Computed values

0.5 ML O(3-fold hollow)/Mo(110)-(2×1), surface Mo atom (bonded to O and 10 Mo, and to O of the adsorbate; 1.2 Å below the adsorbate-free surface's top heavy atom; one of 2 alike) beside intact adsorbed MoOCl4, adsorbate coverage of 0.89 per nm²
functional: r2SCAN+rVV10
remark: partly dissociated, with a bond stretched by over 18%; at best metastable, as a reacted form is lower
bond distance R(Mo–O): 2.11 Å
smallest bond length d(Mo–Mo): 2.65 Å
d_max(Mo–Mo): 3.15 Å
length of the Mo-O bond to the adsorbed species: 2.05 Å

Ir(111), with a quarter layer of O in fcc hollows (2×2), Mo atom (bonded to O and 4 Cl, and to O of the surface) of intact adsorbed MoOCl4, coverage 0.98 per nm²
functional: r2SCAN+rVV10
remark: at best metastable, as a reacted form is lower
bond distance R(Mo–O): 1.75 Å
shortest Mo–Cl bond length: 2.30 Å
longest Mo–Cl bond length: 2.64 Å
Mo–O bond length to the surface: 2.05 Å
height above the topmost non-hydrogen atom of the adsorbate-free surface: 1.5 Å